DFT results

r2SCAN+U predicts that Ni5FeO10B2 (Pmc2_1) has an average Bader charge of Ni of 1.38 e, an average Bader charge of Fe of 1.92 e, an average Bader charge of B of 2.41 e and an average Bader charge of O of -1.36 e. r2SCAN+rVV10 predicts that C2H3ClCu2N4S (C2/c) has a m*_DOS (electrons) of 12 m₀, an effective conduction band density of states (300 K) of 9.9e+20 cm^-3, an energy of the next conduction band above the lowest one of 0.00 eV, a hole effective mass mh* of 20 m₀, a hole density-of-states effective mass of 12 m₀ and an effective density of states in the valence band at 300 K of 1.1e+21 cm^-3. DFT (r2SCAN) predicts that Y6Se5S (C2/m) has a resistivity–mean free path product along the worst axis of 46.0 ×10⁻¹⁶ Ω m². DFT (r2SCAN) predicts that CuMg7 (P-6m2) (remark: metallic, and in good metals electrons carry most of the heat) has a K/μ of 1.69, a longitudinal sound velocity vL of 5.86 km s⁻¹, a transverse sound velocity of 3.37 km s⁻¹, an average sound velocity of 3.74 km s⁻¹, a Debye temperature TD of 407 K and a minimum lattice thermal conductivity κ_min of 0.94 W/m-K.